DFT results

formula  symmetry  system  functional  remark  result  measured
LiBiZr₂O₆  No. 123  -  SevenNet-l3i5 (machine-learned potential)  without LO-TO splitting  highest phonon wavenumber at q = 0 (without LO–TO splitting) 747 cm^-1  -
CdZnSSe  No. 25  -  GGA-PBE  -  hole eff. mass (directional harmonic avg.) 0.258 mₑ  -
NbMo₃S₇Se  No. 156  +0.5% equibiaxial strain in (0001)  GFN1-xTB (tight binding)  doubtful: it relaxed to a cell whose proportions differ from the given one's by over 8%  computed energy gap 0.0 eV  -
beta-tridymite SiO₂  -  -3% equibiaxial strain in (11-20)  PBE+D3(BJ)  -  conduction-band effective mass 1.23 mₑ  SiO2 (amorphous): electron mass = 0.5 m_e (film, tunnelling effective mass, thermally grown thin oxide, Fowler-Nordheim tunnelling)
Co₉PtNi₂  No. 123  +1.5% equibiaxial strain in (001)  GGA-PBEsol  -  lattice constant a 3.572 angstrom; lattice constant c 10.28 angstrom; density ρ 10.67 g cm⁻³; ⟨d_NN⟩ 2.451 angstrom; smallest first-neighbour distance of nickel 2.437 angstrom; distance from nickel to the furthest atom in its first coordination sphere 2.526 angstrom  -
LiAg₂Sn  No. 221  -  r2SCAN meta-GGA  -  density ρ 7.801 g cm⁻³; ⟨d_NN⟩ 2.746 angstrom; lattice constant a 6.624 angstrom  -
Mo₄SSe₇  No. 6  -1.5% equibiaxial strain in (001)  rev-vdW-DF2  -  average volume per atom 20 Å³/atom  -
CaHfAg₂Sn₄  No. 123  -  PET-OMAD-S (machine-learned potential)  -  E_f -0.3 eV per atom  -
PbTiI₆  No. 146  -  DFT-LDA  -  hole eff. mass (directional harmonic avg.) 0.593 mₑ  -
TaVSe₅  No. 107  P = 1 GPa  vdW-DF-cx  -  DOS within ~0.2 eV of E_F 0.655 states/eV per atom  -
Ga₂TeSe  No. 160  -  PBE+D3(BJ)  -  lowest zone-centre optic mode frequency (negative when imaginary) 48.60 cm^-1  -
WSeTe  Amm2  -  rev-vdW-DF2  -  average volume per atom 23 Å³/atom  -
SnGe  F-43m  +1.5% biaxial strain in the (001) plane  GGA-PBEsol  -  DOS within ~0.2 eV of E_F 0.053 states/eV per atom; strain-induced change in total energy 3.113 meV atom⁻¹; half-trace of the in-plane stress tensor (compression negative) 1.188 GPa  -
Fe₃Ir₃AsP₂  No. 6  -  MACE-MPA-0 (machine-learned potential)  -  average volume per atom 13 Å³/atom  -
BPS4  I222  -  CHGNet 0.3.0+D3(BJ) (machine-learned potential)  doubtful: it relaxed to a cell whose proportions differ from the given one's by over 8%  lowest zone-centre optic mode frequency (negative when imaginary) -70.23 cm^-1  -
tetragonal perovskite BaTiO₃  -  -  rSCAN  doubtful: it includes the strain energy of another functional's geometry  energy difference ΔE with respect to the Pm-3m phase -1.34 meV atom⁻¹  -